crystal; symmetry; system; functional; remark; result
TaNi3; Pmmn; (100) slab, TaNi3 termination above TaNi3; DFT-r2SCAN; -; "Δz of surface Ta (positive away from the slab center) -0.10 Å; Δz of surface Ni (positive away from the slab center) -0.03 Å"
Ag2CdSiS4; Pmn21; N on S's site, site 2a at 0 0.39 0.87; DFT-HSE06; -; "ε(-/0) − Ev 0.54 eV; Ec − ε(-/0) 1.66 eV"
MgZn3S4; Pm; (001) slab, MgS termination above ZnS, from the bulk band edges; DFT-HSE06; -; ionisation energy 6.4 eV
Sr2LaGaO5; Fmmm; Zr at the La position (Zr(La)); DFT-HSE06; -; "ε(-/+) − Ev 3.99 eV; Ec − ε(-/+) 1.00 eV"
InAsS3; Pnma; S-on-As antisite (S(As)); r²SCAN+rVV10 with HSE06 band edges; -; photoluminescence linewidth at 300 K for recombination of a conduction-band electron with the defect in charge state 0 0.33 eV
orthorhombic PdSi; -; Sr as a dilute alloying solute; DFT-r2SCAN; "it replaces Si; with a chemical potential of 0.0 eV for the replaced atom"; solution enthalpy referenced to the pure solute element 1.15 eV
4H hexagonal Ag; -; (10-10) slab, Ag termination above 2 Ag; DFT-r2SCAN; -; mean in-plane tensile surface stress 1.0 N/m
K3AuSn4; Pmmn; (010) slab, K termination above Sn, from the bulk band edges; DFT-r2SCAN; -; ionisation energy 2.1 eV
InGaZnO4; P2/m; W on In's site next to interstitial F, an ordered alloy; DFT-HSE06; F_i can rearrange into a lower defect; complex binding energy (W(In)[2+] + F(i)[-] → (W(In)–F(i))[+], energy released on pairing) 1.19 eV
In3AlP4; P-43m; P interstitial (P(i)), at the defect's most favorable μ limit; r²SCAN with HSE06 band edges; -; "formation energy (charge +5, Fermi level at VBM) 2.62 eV; formation energy (charge +4, Fermi level at VBM) 2.44 eV; formation energy (charge +3, Fermi level at VBM) 1.68 eV; formation energy (charge +2, Fermi level at VBM) 2.03 eV; formation energy (charge +1, Fermi level at VBM) 1.84 eV; formation energy (charge 0, Fermi level at VBM) 2.93 eV"
BiRhGeO6; P-31c; (10-10) slab, Ge (out of RhGe) termination above a half-occupied layer of O, a half-occupied layer of O, Rh (out of RhGe) and Bi2O4; DFT-r2SCAN; -; work function φ 6.5 eV
B2 MgPd; -; (111) slab, a half-occupied layer of Pd termination above Mg; DFT-r2SCAN; -; mean in-plane tensile surface stress 1.2 N/m